First-principles data

* orthorhombic TiSi (titanium monosilicide) in Pnma, Fᵢ defect, HF/H₂ atmosphere at 1 bar per gas, in the absence of compound formation: PBEsol on rescaled r2SCAN geometries (remark: not checked against measurements) log10 of the solubility in F atoms per host atom (100 °C) -36.5, log10 of the solubility in F atoms per host atom (400 °C) -22.5, log10 of the solubility in F atoms per host atom (800 °C) -15.9
* tetragonal Al₃Ru₂ in I4/mmm, Fᵢ defect, HF/H₂ atmosphere at 1 bar per gas, in the absence of compound formation: r2SCAN+rVV10 on rescaled r2SCAN geometries (remark: not checked against measurements) log10 of the solubility in F atoms per host atom (100 °C) -36.6, log10 of the solubility in F atoms per host atom (400 °C) -22.0, log10 of the solubility in F atoms per host atom (800 °C) -15.2
* cubic TiN (titanium nitride) in Fm3̄m, Fᵢ defect, HF/H₂ atmosphere at 1 bar per gas, in the absence of compound formation: RPBE on rescaled r2SCAN geometries (remark: not checked against measurements) log10 of the solubility in F atoms per host atom (100 °C) -78.6, log10 of the solubility in F atoms per host atom (400 °C) -45.9, log10 of the solubility in F atoms per host atom (800 °C) -30.7
* cubic Co (cobalt) in Fm3̄m, F trapped at a vacancy, FM order, equilibrium vacancy population, HF/H₂ mixture at 1 bar per gas, ignoring compound formation: PBEsol on rescaled RPBE geometries (remark: not checked against measurements) log10 of the solubility in F atoms per host atom (100 °C) -51.5, log10 of the solubility in F atoms per host atom (400 °C) -29.8, log10 of the solubility in F atoms per host atom (800 °C) -19.7
* hexagonal Ti (titanium) in P6₃/mmc, Fᵢ defect, at 1 bar F₂, assuming no compound formation: r2SCAN+rVV10 on rescaled r2SCAN geometries (remark: not checked against measurements; beyond the dilute limit, so only a formal value) log10 of the solubility in F atoms per host atom (100 °C) 50.4, log10 of the solubility in F atoms per host atom (400 °C) 26.0, log10 of the solubility in F atoms per host atom (800 °C) 14.8
* TiAlN2 in I41/amd, interstitial F, F takes a site of N and pushes that atom out, under 1 bar of F2, if no compound forms: PBEsol on rescaled r2SCAN geometries (remark: not checked against measurements) log10 of the solubility in F atoms per host atom (100 °C) -30.3, log10 of the solubility in F atoms per host atom (400 °C) -18.8, log10 of the solubility in F atoms per host atom (800 °C) -13.3
* cubic PtAl₂ (platinum dialuminide) in Fm3̄m, Fᵢ defect, HF/H₂ atmosphere at 1 bar per gas, in the absence of compound formation: PBEsol on rescaled r2SCAN geometries (remark: not checked against measurements; a lower, broken-up form of the interstitial isn't counted) log10 of the solubility in F atoms per host atom (100 °C) -20.8, log10 of the solubility in F atoms per host atom (400 °C) -13.1, log10 of the solubility in F atoms per host atom (800 °C) -9.5
* cubic WN (tungsten mononitride) in Pm3̄m, Fᵢ defect, kick-out configuration with F on the N site, in equilibrium with 1 bar F₂, provided no compound precipitates: RPBE on rescaled r2SCAN geometries (remark: not checked against measurements; the lowest interstitial has a host atom off its site, which may take a high barrier to reach; in the undisturbed crystal it would dissolve less, bind to vacancies much more strongly and perhaps move faster) log10 of the solubility in F atoms per host atom (800 °C) -2.5